Simulation summary

compound  space group  system  functional  result
Mn2Co  I4/mmm  -  r2SCAN meta-GGA  volume 13 Å³ per atom
KNaNi2O4  P21/c  -  Boltzmann equation in r2SCAN+U  share of the lattice thermal conductivity that is tunnelling between modes at 300 K by the Boltzmann equation in r2SCAN+U 6.00 %; mean width of the phonons, as a share of their frequency, at 300 K by the Boltzmann equation in r2SCAN+U 1.70 %
BaWC2  Pnma  -  r2SCAN meta-GGA  net moment 0.0 μB per atom
Li4Te  R-3m  -  r2SCAN+rVV10  volume 20 Å³ per atom
Ca2Ga2TeO8  C2/m  -  r2SCAN meta-GGA  density 4.81 g/cm³; energy above competing phases 49 meV/atom; cohesive energy 4.90 eV/atom
Ca3Ti4N7  C2/m  (311) slab  r2SCAN meta-GGA  work function 2.2 eV
LiGaTiGeO6  R3  -  GGA-PBEsol  net moment 0.0 μB per atom
YMn2H6  F-43m  -  r2SCAN meta-GGA  volume 8 Å³ per atom
Cs4AgBr2Cl  P4/mmm  -  r2SCAN meta-GGA  energy of formation -1.5 eV per atom
Ba2VWO6  Fm-3m  temperature: 300  r2SCAN+U  share of the heat-carrying phonons' scattering that is by four-phonon collisions at 300 K by the Boltzmann equation in r2SCAN+U 5.0 %; free path beyond which half of the heat is carried at 300 K by the Boltzmann equation in r2SCAN+U 50.3 nm
Hf2O  P-31m  -  r2SCAN meta-GGA  energy of formation -1.9 eV per atom
BeAlPTe  R3m  -  HSE06 hybrid DFT  volume 21 Å³ per atom